{"compound": "monoclinic Ga₈N₃P₃Sb₂", "space_group": "Pm, monoclinic", "system": "neutral interstitial Li, 32-atom supercell, referenced to the pure elements", "method": "DFT (r2SCAN)", "formation energy [eV]": -0.75}